r2SCAN on r2SCAN+rVV10 geometries run on a free-standing (110) film of 10 cation layers cut from rock salt (Fm-3m) ZnO, 2×2 cell, with 5 H2O taken up on each face per 51 Å² cell (remark: not checked against measurements) finished: total energy minus the energies of bulk wurtzite (B4, P63mc) and isolated H2O at 0 K = 123.8 meV per cation, energy of the crystal that it was cut from relative to the bulk wurtzite (P63mc) phase = 203.3 meV per cation